{"compound": "CdPt₈", "space_group": "I4/mmm", "method": "PET-MAD-S 1.6 (machine-learned potential)", "Voigt–Reuss–Hill shear modulus [GPa]": 51.15, "VRH Young's modulus [GPa]": 141.5, "c11 [GPa]": 268.4, "c12 [GPa]": 158.3, "c13 [GPa]": 176.4, "c33 [GPa]": 263.3}
{"compound": "Mg₂SeTe₃Zn₂", "space_group": "P4̄m2", "method": "MACE-MPA-0 (machine-learned potential)", "Voigt–Reuss–Hill shear modulus [GPa]": 16.67, "VRH Young's modulus [GPa]": 44.18, "c11 [GPa]": 69.11, "c12 [GPa]": 20.34, "c13 [GPa]": 35.67, "c33 [GPa]": 58.51}
{"compound": "CdPb₄S₅", "space_group": "I4", "method": "PET-OMAD-S (machine-learned potential)", "Voigt–Reuss–Hill shear modulus [GPa]": 21.72, "VRH Young's modulus [GPa]": 57.17, "c11 [GPa]": 107.1, "c12 [GPa]": 41.97, "c13 [GPa]": 16.96, "c33 [GPa]": 103.3}
{"compound": "C₂FeY", "space_group": "Cc", "method": "PET-OMat-S (machine-learned potential)", "Voigt–Reuss–Hill shear modulus [GPa]": 72.15, "VRH Young's modulus [GPa]": 188.0, "Poisson's ratio from the Hill-averaged bulk and shear moduli": 0.303, "isotropic aggregate VP [km/s]": 6.660, "transverse wave speed cT in a polycrystalline solid [km/s]": 3.540, "θD from the mean sound velocity [K]": 512.0}
{"compound": "Au₄CuGa", "space_group": "Cmmm", "method": "MACE-MPA-0 (machine-learned potential)", "Voigt–Reuss–Hill shear modulus [GPa]": 15.77, "VRH Young's modulus [GPa]": 45.33, "Poisson's ratio from the Hill-averaged bulk and shear moduli": 0.437, "isotropic aggregate VP [km/s]": 3.039, "transverse wave speed cT in a polycrystalline solid [km/s]": 1.016, "θD from the mean sound velocity [K]": 134.7}
{"compound": "Cu₄Ni₂Pd", "space_group": "P1̄", "method": "EAM (force field)", "Voigt–Reuss–Hill shear modulus [GPa]": 46.60, "VRH Young's modulus [GPa]": 124.2, "Poisson's ratio from the Hill-averaged bulk and shear moduli": 0.332, "isotropic aggregate VP [km/s]": 4.444, "transverse wave speed cT in a polycrystalline solid [km/s]": 2.227, "θD from the mean sound velocity [K]": 324.2}
{"compound": "Cl₁₂NiTa₂", "space_group": "P1̄", "method": "rVV10", "Voigt–Reuss–Hill shear modulus [GPa]": 15.26, "VRH Young's modulus [GPa]": 37.86, "maximum site-projected spin moment [μB]": 1.473, "Poisson's ratio from the Hill-averaged bulk and shear moduli": 0.240}
{"compound": "In₂S₂Se", "space_group": "R3̄m", "method": "LDA", "Voigt–Reuss–Hill shear modulus [GPa]": 27.87, "VRH Young's modulus [GPa]": 70.57, "c11 [GPa]": 126.3, "c12 [GPa]": 44.90, "c13 [GPa]": 29.32}
{"compound": "CdHgS₄Zn₂", "space_group": "Ama2", "method": "PET-OMAD-S (machine-learned potential)", "Voigt–Reuss–Hill shear modulus [GPa]": 23.74, "VRH Young's modulus [GPa]": 63.64, "maximum zone-centre phonon frequency ω_max of the modelled cell [cm⁻¹]": 326.0, "ΔE relative to the I4̄ configuration [meV per atom]": 13.02, "Poisson's ratio from the Hill-averaged bulk and shear moduli": 0.341, "isotropic aggregate VP [km/s]": 4.259}
{"compound": "silicon mononitride", "space_group": "Pnnm", "method": "r²SCAN", "Voigt–Reuss–Hill shear modulus [GPa]": 93.99, "VRH Young's modulus [GPa]": 238.0, "Poisson's ratio from the Hill-averaged bulk and shear moduli": 0.266, "isotropic aggregate VP [km/s]": 10.25, "transverse wave speed cT in a polycrystalline solid [km/s]": 5.787}
{"compound": "Be₂Hg₃S₄Se", "space_group": "Imm2", "method": "MACE-MPA-0 (machine-learned potential)", "Voigt–Reuss–Hill shear modulus [GPa]": 16.32, "VRH Young's modulus [GPa]": 44.70, "Poisson's ratio from the Hill-averaged bulk and shear moduli": 0.370, "isotropic aggregate VP [km/s]": 3.543, "transverse wave speed cT in a polycrystalline solid [km/s]": 1.612, "θD from the mean sound velocity [K]": 193.5}
{"compound": "TiNi5", "space_group": "P63/mmc", "method": "PET-OMat-S (machine-learned potential)", "Voigt–Reuss–Hill shear modulus [GPa]": 70.23, "VRH Young's modulus [GPa]": 187.1, "ΔE (vs. Cmmm phase) [meV per atom]": 110.5, "Poisson's ratio from the Hill-averaged bulk and shear moduli": 0.332, "isotropic aggregate VP [km/s]": 5.896, "transverse wave speed cT in a polycrystalline solid [km/s]": 2.957}
{"compound": "AsCl₂H₅", "space_group": "Imm2", "method": "rev-vdW-DF2", "Voigt–Reuss–Hill shear modulus [GPa]": 1.83, "VRH Young's modulus [GPa]": 5.21, "Poisson's ratio from the Hill-averaged bulk and shear moduli": 0.424}
{"compound": "F₆InV", "space_group": "Fm3̄m", "method": "PET-OMat-S (machine-learned potential)", "Voigt–Reuss–Hill shear modulus [GPa]": 39.72, "VRH Young's modulus [GPa]": 104.1, "c11 [GPa]": 233.5, "c12 [GPa]": 20.32, "c44 [GPa]": 17.51, "Poisson's ratio from the Hill-averaged bulk and shear moduli": 0.310}
{"compound": "CoPt3Fe12", "space_group": "P4/mmm", "method": "PET-OMat-S (machine-learned potential)", "Voigt–Reuss–Hill shear modulus [GPa]": 55.99, "VRH Young's modulus [GPa]": 151.0, "c11 [GPa]": 265.0, "c12 [GPa]": 71.55, "c13 [GPa]": 158.6, "c33 [GPa]": 187.2}
{"compound": "Mo₅Nb", "space_group": "Cmmm", "method": "PET-OMat-S (machine-learned potential)", "Voigt–Reuss–Hill shear modulus [GPa]": 99.24, "VRH Young's modulus [GPa]": 261.1, "Poisson's ratio from the Hill-averaged bulk and shear moduli": 0.315, "isotropic aggregate VP [km/s]": 6.125, "transverse wave speed cT in a polycrystalline solid [km/s]": 3.181, "θD from the mean sound velocity [K]": 419.2}
{"compound": "C5H8Cl8Ta2O5", "space_group": "P21/c", "method": "rVV10", "Voigt–Reuss–Hill shear modulus [GPa]": 5.54, "VRH Young's modulus [GPa]": 14.53, "Poisson's ratio from the Hill-averaged bulk and shear moduli": 0.311}
{"compound": "In₆Se₅", "space_group": "C2/m", "method": "GGA-PBEsol", "Voigt–Reuss–Hill shear modulus [GPa]": 6.76, "VRH Young's modulus [GPa]": 19.25, "Poisson's ratio from the Hill-averaged bulk and shear moduli": 0.425, "isotropic aggregate VP [km/s]": 2.836, "transverse wave speed cT in a polycrystalline solid [km/s]": 1.027, "θD from the mean sound velocity [K]": 117.9}
{"compound": "CaF₆Tc", "space_group": "R3̄", "method": "PET-MAD-S 1.6 (machine-learned potential)", "Voigt–Reuss–Hill shear modulus [GPa]": 21.84, "VRH Young's modulus [GPa]": 58.41, "ΔE (vs. P312 phase) [meV per atom]": -5.80, "Poisson's ratio from the Hill-averaged bulk and shear moduli": 0.337, "isotropic aggregate VP [km/s]": 5.582, "transverse wave speed cT in a polycrystalline solid [km/s]": 2.765}
{"compound": "zinc-blende cadmium telluride", "method": "CHGNet 0.3.0 (machine-learned potential)", "Voigt–Reuss–Hill shear modulus [GPa]": 2.33, "VRH Young's modulus [GPa]": 6.81, "c11 [GPa]": 29.30, "c12 [GPa]": 26.09, "c44 [GPa]": 3.00, "Poisson's ratio from the Hill-averaged bulk and shear moduli": 0.458, "experiment": "shear modulus 14.2 GPa, Young's modulus 37 GPa (zincblende), C11 53.51 GPa (zincblende, 298 K), C12 36.5 GPa (single crystal, 293 K, ultrasonic), C44 19.9 GPa (cubic, single crystal), Poisson's ratio 0.41 (zincblende)"}
{"compound": "Al₃Mn₂Ni", "space_group": "P4/mmm", "method": "MACE-MPA-0 (machine-learned potential)", "Voigt–Reuss–Hill shear modulus [GPa]": 74.72, "VRH Young's modulus [GPa]": 189.8, "c11 [GPa]": 239.7, "c12 [GPa]": 77.61, "c13 [GPa]": 115.3, "c33 [GPa]": 156.3}
{"compound": "Ag₅Zn₃", "space_group": "P4/mmm", "method": "PET-MAD-S 1.6 (machine-learned potential)", "Voigt–Reuss–Hill shear modulus [GPa]": 27.18, "VRH Young's modulus [GPa]": 73.64, "c11 [GPa]": 124.2, "c12 [GPa]": 58.63, "c13 [GPa]": 75.80, "c33 [GPa]": 94.08}
{"compound": "Br₆PtSr", "space_group": "R3̄", "method": "GGA-PBEsol", "Voigt–Reuss–Hill shear modulus [GPa]": 8.88, "VRH Young's modulus [GPa]": 23.86, "c11 [GPa]": 37.62, "c12 [GPa]": 16.97, "c13 [GPa]": 19.36}
{"compound": "PbWF6", "space_group": "I4/m", "method": "MACE-MPA-0 (machine-learned potential)", "remark": "doubtful", "Voigt–Reuss–Hill shear modulus [GPa]": 16.75, "VRH Young's modulus [GPa]": 44.73, "c11 [GPa]": 67.60, "c12 [GPa]": 54.16, "c13 [GPa]": 13.74, "c33 [GPa]": 109.0}